DFT results

Q: What does AM05 give for Hf1 In1 N2 (space group P4/nmm) (4:4 superlattice)?
A: The mean density of states in a window of roughly ±0.4 eV centred on EF is 0.202 states/eV per atom.

Task: estimate the PBEsol result for ordered Ni2Al0.5Ga0.5SiGe2 (space group P1) (2:2 superlattice).
Answer: mean density of states in a window of roughly ±0.4 eV centred on EF 0.247 states/eV per atom

Q: What does LDA give for C1 N1 V1 Zr1 (space group Pmma)?
A: The mean density of states in a window of roughly ±0.4 eV centred on EF is 0.528 states/eV per atom.

Q: What does HSE06 give for Cr1 Mo1 P2 (space group P-3m1) (1:1 superlattice)?
A: The mean density of states in a window of roughly ±0.4 eV centred on EF is 0.322 states/eV per atom, the G_Hill is 170.8 GPa, the E_VRH is 410.2 GPa, the highest phonon frequency at q = 0 for the cell used in the calculation is 467.1 1/cm, the Poisson's ratio νH in the Hill approximation is 0.201 and the longitudinal sound speed in the polycrystalline material is 8.251 km s⁻¹.

Task: estimate the r2SCAN+rVV10 result for Pd4Al3Ga3 (space group P2/m) (1 + 1 superlattice).
Answer: mean density of states in a window of roughly ±0.4 eV centred on EF 0.228 states/eV per atom

Task: estimate the r2SCAN+SOC result for ordered Hf0.5Zr0.5CuGa (space group P-3m1) (1:1 superlattice).
Answer: mean density of states in a window of roughly ±0.4 eV centred on EF 0.599 states/eV per atom

Q: What does r2SCAN+SOC give for Cu6 In1 Ti1 (space group P21/m) (2:2 superlattice)?
A: The mean density of states in a window of roughly ±0.4 eV centred on EF is 0.383 states/eV per atom.

Task: estimate the r2SCAN result for Hf2WAl2Ga (space group C2/m).
Answer: mean density of states in a window of roughly ±0.4 eV centred on EF 0.535 states/eV per atom

Task: estimate the TASK result for C1 Cd2 Si1 Ti4 (space group P2/m) (1:1 superlattice).
Answer: mean density of states in a window of roughly ±0.4 eV centred on EF 0.515 states/eV per atom

Task: estimate the OFR2 result for inverse Heusler Fe2CoSi.
Answer: mean density of states in a window of roughly ±0.4 eV centred on EF 0.458 states/eV per atom, spin polarization around the Fermi energy 30.66 % and maximum atom-resolved spin moment 2.653 Bohr magnetons

Q: What does mBEEF give for Al1 Mo1 Nb1 W1 (space group P4/mmm) (1:1 superlattice)?
A: The mean density of states in a window of roughly ±0.4 eV centred on EF is 0.835 states/eV per atom.

Q: What does HSE06 give for CaIrPtSiGe (space group Pmm2) (1 + 1 superlattice)?
A: The mean density of states in a window of roughly ±0.4 eV centred on EF is 0.282 states/eV per atom.